a free-standing (010) film of 6 cation layers cut from monoclinic (P21/c) Hf0.5Zr0.5O2, Hf and Zr in alternate planes, with 2 H2O taken up on each face per 27 Å² cell
functional: r2SCAN on r2SCAN+rVV10 geometries
remark: not checked against measurements
formation energy relative to monoclinic P21/c bulk and gas-phase H2O at 0 K: -55.6 meV per cation

unsupported 3-cation-layer ZrO2 (101) slab cleaved from the tetragonal P42/nmc phase, indexed on a 3.6 × 3.6 × 5.2 Å cell, with 4 H2O taken up on each face per 45 Å² cell
functional: LDA on r2SCAN+rVV10 geometries
remark: not checked against measurements
formation energy relative to monoclinic P21/c bulk and gas-phase H2O at 0 K: -255.2 meV per cation
bulk energy difference ΔE, parent phase minus monoclinic (P21/c) phase: 54.7 meV per cation

unsupported 6-cation-layer HfO2 (110) slab cleaved from the tetragonal P42/nmc phase, indexed on a 3.6 × 3.6 × 5.2 Å cell, with 2 H2O taken up on each face per 26 Å² cell
functional: PBEsol on r2SCAN+rVV10 geometries
remark: not checked against measurements; it may have no barrier to the lower form; only metastable
formation energy relative to monoclinic P21/c bulk and gas-phase H2O at 0 K: 45.9 meV per cation